DFT (r2SCAN) gives Cu29Se16 (space group Pm) a calculated density of 6.70 g cm⁻³, an energy relative to the most stable decomposition products of 44 meV/atom, an atomisation energy per atom of 3.53 eV atom⁻¹ and a total DOS at the Fermi energy of 0.34 per eV per atom. DFT (r2SCAN) gives CdSc5N5 (space group P4/mmm) a calculated density of 4.89 g cm⁻³, an atomisation energy per atom of 5.96 eV atom⁻¹ and a total DOS at the Fermi energy of 0.058 per eV per atom. DFT (r2SCAN) gives Ni5Cu10C2 (space group P-3m1) a calculated density of 8.79 g cm⁻³, an energy relative to the most stable decomposition products of 88 meV/atom, an atomisation energy per atom of 4.47 eV atom⁻¹ and a total DOS at the Fermi energy of 0.43 per eV per atom. DFT (r2SCAN) predicts that B20 RuGe has a calculated density of 10.09 g cm⁻³, an energy relative to the most stable decomposition products of 7 meV/atom and an atomisation energy per atom of 5.35 eV atom⁻¹. DFT (r2SCAN) gives RbCuGeS3 (space group C2/c) a calculated density of 3.71 g cm⁻³, an energy relative to the most stable decomposition products of 6 meV/atom and an atomisation energy per atom of 3.66 eV atom⁻¹. DFT (r2SCAN) predicts that NaPt4CdSi2 (space group I4/mmm) has a calculated density of 11.99 g cm⁻³, an energy relative to the most stable decomposition products of 410 meV/atom, an atomisation energy per atom of 4.53 eV atom⁻¹ and a total DOS at the Fermi energy of 0.28 per eV per atom. r2SCAN+rVV10 gives Li2ZnSnSe4 (space group I-4) a calculated density of 4.38 g cm⁻³, an energy relative to the most stable decomposition products of -17 meV/atom and an atomisation energy per atom of 3.34 eV atom⁻¹. Experiment gives Li2ZnSnSe4 (monoclinic, Pc) a density of 4.362 g/cm³ (calculated from X-ray cell). DFT (r2SCAN) predicts that Co3Ni (space group P6_3/mmc) has a calculated density of 9.22 g cm⁻³, an energy relative to the most stable decomposition products of -9 meV/atom, an atomisation energy per atom of 4.73 eV atom⁻¹ and a total DOS at the Fermi energy of 0.50 per eV per atom. DFT (r2SCAN) gives Pt3Ag (space group R-3m) a calculated density of 18.39 g cm⁻³, an atomisation energy per atom of 4.99 eV atom⁻¹ and a total DOS at the Fermi energy of 1.15 per eV per atom. DFT (r2SCAN) gives Ca5Cu6PbP6 (space group P-31m) a calculated density of 4.82 g cm⁻³, an energy relative to the most stable decomposition products of 19 meV/atom, an atomisation energy per atom of 4.00 eV atom⁻¹ and a total DOS at the Fermi energy of 0.15 per eV per atom. DFT (r2SCAN) gives Zn24Se6S17 (space group I-4m2) a calculated density of 4.42 g cm⁻³, an energy relative to the most stable decomposition products of 27 meV/atom and an atomisation energy per atom of 3.04 eV atom⁻¹. r2SCAN+rVV10 predicts that Tl2LaCl5 (space group Pnma) has a calculated density of 5.33 g cm⁻³, an energy relative to the most stable decomposition products of -7 meV/atom and an atomisation energy per atom of 4.00 eV atom⁻¹. As measured, Tl2LaCl5 (Pnma) has a density of 5.16 g/cm³ (single crystal, 10% Ce-doped).